Computed values

1. NiAs-type TiAs (P63/mmc): r2SCAN+rVV10 density 5.84 g/cm³, energy above competing phases 10 meV/atom, cohesive energy 5.06 eV/atom, states at Fermi level 0.79 per eV per atom
2. orthorhombic Ga4Ca3O9 (Cmm2): a calculation of effective masses (r2SCAN on HSE06's structure, without spin-orbit coupling) density-of-states mass of the electrons 0.38 mₑ, density-of-states mass of the holes 6.19 mₑ, mean hole mass 5.68 mₑ, electrons' least distance to the next band, among the states near their edge 1.47 eV, electron mass in the lightest direction 0.37 mₑ, electron mass in the heaviest direction 0.41 mₑ
3. orthorhombic Tc4ThGe2 (Pnnm): r2SCAN bulk modulus 203 GPa
4. trigonal V4Ca7LiO12 (P3m1): HSE06 density 3.94 g/cm³, energy above competing phases 53 meV/atom
5. monoclinic LiMg5Nb5O21S (Cc): r2SCANh magnetic moment 0.0 μB/atom
6. orthorhombic VCuK2Se4 (Fddd): r2SCAN+rVV10 density 3.93 g/cm³, energy above competing phases 16 meV/atom, cohesive energy 3.74 eV/atom
7. triclinic In15Ba24SbP32 (P1): r2SCAN magnetic moment 0.0 μB/atom
8. PbLa8Ta3O21 (C2/m), (31-1) surface: r2SCAN (remark: perhaps lowered by a distortion) surface energy 1.0 J/m2
9. tetragonal RhLi4H4 (I4/m), (110) face: r2SCAN surface energy 0.6 J/m2
10. triclinic WPbTe3 (P-1): r2SCAN+rVV10 energy above competing phases 34 meV/atom, states at Fermi level 0.11 per eV per atom
11. chalcopyrite CaGeN2: r2SCAN density 4.45 g/cm³, cohesive energy 4.68 eV/atom
12. NaCaAlH2F4 (P321): r2SCAN+rVV10 shear modulus 24 GPa, Young's modulus 63 GPa